Calculated properties

[LDA (VWN)] ordered Hf0.5Zr0.5N (P4/mmm) (remark: doubtful: it includes the strain energy of another functional's geometry): excess enthalpy over a mechanical mixture of Fm-3m HfN and Fm-3m ZrN = 1.096 meV atom⁻¹